DFT results

## SnWS₃Se (C2/m)
r2SCAN+D3(BJ) results
average distance d_avg from W to the 6 nearest atoms: 2.456 angstrom

## TaAu₅ (Amm2)
LDA results
DOS near EF (about ±0.4 eV): 0.513 states/eV per atom

## WPd₆Zn (P4/mmm), neutral vacant W site (VW), periodic cell with 32 atoms
r2SCAN+D3(BJ)-ATM results
DOS near EF (about ±0.4 eV): 0.659 states/eV per atom

## 1T-vanadium disulfide (P3̄m1)
PBEsol+DMFT results
largest lasting magnetic moment of any d shell in the paramagnetic regime: 0.448 Bohr magnetons
largest equal-time local magnetic moment of any d shell: 1.837 Bohr magnetons